Computed values

SiHI3 in P63, No. 173, at 2 GPa by HSE06+BSE → binding energy of the lowest Q = 0 exciton 0.847 eV, optical gap (lowest bright exciton) 3.616 eV, n(589 nm) with excitonic effects 2.317